At the MACE-MPA-0 (machine-learned potential) level, CoRu6Mo [No. 35] (uniaxial strain ∥ [010]: -1.6%) shows an average volume per atom of 13.7 Å³ per atom.

According to HSE06 hybrid DFT, orthorhombic perovskite ZrCaO3 (uniaxial strain ∥ [010]: -1.6%) has a theoretical bandgap of 5.55 eV.

According to DFT (PBEsol), Zn2SrTl2S4 [No. 12] has an enthalpy of formation of -0.89 eV per atom.

According to r2SCAN+rVV10, Ga2Fe2Te5 [No. 164] (remark: not the ground state) has an average volume per atom of 27.3 Å³ per atom.